compound  space group  functional  result
NaTh2P3  Immm, No. 71  r2SCAN+rVV10 shifted to the HSE06 gap  refractive index at long wavelengths 3.44; electronic permittivity 11.9; refractive index at 589 nm 3.82; birefringence at long wavelengths 0.241; birefringence at 589 nm 0.610; onset of direct absorption at 1 per μm 1.16 eV
Ca2AlTaO6  I4/m, No. 87  r2SCAN with spin–orbit coupling  valence spin splitting 0.00 meV; valence spin splitting coefficient α 0.00 eV Å; conduction split off energy 0.35 eV; conduction spin splitting 0.00 meV; conduction spin splitting coefficient α 0.00 eV Å